Computed values

With HSE06 on r2SCAN geometries, we obtain for an O atom (neighbours Ga at 1.83 Å (which has 4 O), Zn at 2.04 Å (4 O), Zn at 2.08 Å (4 O), Zn at 2.23 Å (5 O); 3.88 Å from the defect) at an O vacancy (charge +2; the missing O was bonded to 4 Zn; nearest metals Zn at 1.6 Å, Zn at 1.9 Å, Zn at 2.2 Å, Zn at 2.5 Å and Zn at 3.1 Å) in amorphous Ga-Zn oxide (Ga:Zn = 1:5) (remark: such values missed their lab check; a learned potential made the glass; includes a lasting rearrangement of the glass; the sign means little, as η is near 1) an oxygen-17 quadrupolar coupling C_Q of 2.91 MHz and a ηQ of 0.93.

Calculations on the etch step SOCl2(g) → Cl (on 1 Ni) + SOCl (on 2 Ni and 1 O), with the surface's Ni-O parted (SOCl2 breaking its S-Cl bond) on bare NiO(100) (1.38 nm² cell) with r2SCAN+rVV10 (remark: not checked against measurements; no Hubbard U; the path starts from an adduct; the saddle covers only a later part of the step; the saddle covers only part of the step; the saddle may be that of another motion) yield a reverse activation barrier, Ea,rev of 0.17 eV.

With RPBE, we obtain for Ru segregant at the coincidence interface between Rh(111) and β-Si3N4(0001) (one solute atom per 1.56 nm², with Si3N4 strained 2% and 2% to fit a 25:3 surface-cell match at 30° rotation) (remark: the same calculation in r2SCAN missed its lab check; an idealized interface, with no sites tried inside the Si3N4; the fracture surfaces are metastable; includes a transfer of charge that parted faces wouldn't have) a ΔW_sep per solute atom (Rice-Wang), solute on the Si3N4 fracture surface, negative for embrittlement of 1.75 eV.

With HSE06+D3(BJ)//r2SCAN+rVV10, we obtain for Pd_6/β-Si3N4(0001) (bare surface) (before reaction with the surface) (remark: the same calculation in r2SCAN+rVV10 missed its lab check; a larger cell may hold a lower, longer shape; the surface is metastable, as it has a lower form; the flat form isn't level) an energy change on going from the flat-lying to the heaped or upright form of 2.29 eV.